SnSi₄Ge₅ in Cm, under uniaxial strain of +3% in the [001] direction by SevenNet-l3i5 (machine-learned potential) -> volume 23.5 Å³ per atom
TiMoCo6 in P4/mmm by SevenNet-0 (machine-learned potential) -> elastic constant C44 79.97 GPa, Poisson's ratio (Hill average) 0.372, longitudinal speed of sound in a polycrystal 5.466 km/s, transverse speed of sound in a polycrystal 2.467 km/s, elastic Debye temperature 365.6 K
Co3V2Si4 in P-3m1 by DFT (PBEsol) -> volume 12.9 Å³ per atom
InS, nanosheet, in the unit cell of InSe by HSE06@PBE -> electron affinity 4.96 eV
Hf2Zr2TiS10 in R-3m by SevenNet-l3i5 (machine-learned potential) -> volume 18.8 Å³ per atom
Ru₄GeP in P4mm by DFT (PBEsol) (remark: doubtful: the average over energy may be far from the value at the Fermi level itself, and can even change the other way) -> density of states within about 0.2 eV of the Fermi level 1.042 states/eV per atom
AuCu in Pmmn by DFT (PBEsol) -> lattice constant b 3.574 Å, density 15.09 g/cm³, mean distance to the nearest neighbour 2.609 Å [measured: AuCu (tetra-auricupride, P4/mmm): density 15.03 g/cm³]
WSnGe₂O₈ in P2/m by DFT (PBE) -> volume 11.3 Å³ per atom